{"compound": "Cs₃RbCl₄", "space_group": "Cmmm, no. 65", "system": "-1% biaxial strain in the (001) plane", "method": "HSE06@PBE", "computed VBM–CBM gap [eV]": 6.27}
{"compound": "InGaP₂", "space_group": "P3m1, no. 156", "system": "+2.4% biaxial strain in the (0001) plane", "measured": "unstrained Ga0.5In0.5P (alloy, F-43m): band gap 1.9 eV (298 K, direct, random alloy (disordered Ga/In))", "method": "r2SCAN", "computed VBM–CBM gap [eV]": 0.80}
{"compound": "MoSi₂C₃", "space_group": "P3m1, no. 156", "system": "+1.5% biaxial strain in the (0001) plane", "method": "PBEsol", "computed VBM–CBM gap [eV]": 0.00}
{"compound": "Na₂Mn₃TaO₈", "space_group": "R3̄m, no. 166", "method": "RPBE+U", "remark": "not the ground state", "computed VBM–CBM gap [eV]": 0.00}
{"compound": "La₂YLuO₆", "space_group": "P3m1, no. 156", "system": "+1% uniaxial strain along [0001]", "method": "HSE06@PBE", "computed VBM–CBM gap [eV]": 6.00}
{"compound": "Tl₂ClBr", "space_group": "R3̄m, no. 166", "method": "HSE06@PBE", "computed VBM–CBM gap [eV]": 2.61}
{"compound": "TiO2", "space_group": "P42/mnm", "system": "on the lattice of SnO2", "measured": "unstrained TiO2 (rutile, P42/mnm): band gap 3.0 eV (bulk)", "method": "HSE06", "computed VBM–CBM gap [eV]": 2.87}
{"compound": "rutile NiF₂", "space_group": "P4₂/mnm, no. 136", "system": "-1.6% biaxial strain in the (001) plane", "measured": "unstrained NiF2 (P42/mnm): band gap 9.0 eV", "method": "HSE06", "computed VBM–CBM gap [eV]": 6.01}
{"compound": "MgCuClBr3", "system": "sheet", "method": "PBEsol", "computed VBM–CBM gap [eV]": 0.00}
{"compound": "ZrPtS4", "space_group": "P2/m", "method": "HSE06@PBE", "computed VBM–CBM gap [eV]": 1.22}
{"compound": "β-Ge3N4", "space_group": "P63/m", "system": "started as P63/m", "method": "PBE0", "computed VBM–CBM gap [eV]": 3.98}
{"compound": "ScAlN2", "space_group": "P-3m1", "method": "HSE06", "computed VBM–CBM gap [eV]": 1.32}
{"compound": "MgCdZn₂O₄", "space_group": "Amm2, no. 38", "system": "+1.5% uniaxial strain along [010]", "method": "HSE06@PBE", "computed VBM–CBM gap [eV]": 2.22}
{"compound": "RbTl₂Bi", "space_group": "Fm3̄m, no. 225", "system": "+0.8% biaxial strain in the (001) plane", "method": "PW91", "computed VBM–CBM gap [eV]": 0.00}
{"compound": "Au₂Cu₂InSn", "space_group": "I4mm, no. 107", "system": "+2.25% shear strain between [110] and [001]", "method": "PBEsol", "computed VBM–CBM gap [eV]": 0.00}
{"compound": "In3AlP2As2", "space_group": "Cm", "system": "+4.5% biaxial strain in the (100) plane", "method": "HSE06@PBE", "remark": "doubtful: the step to a band edge, which was taken from another method's bands, may not hold here", "computed VBM–CBM gap [eV]": 0.52}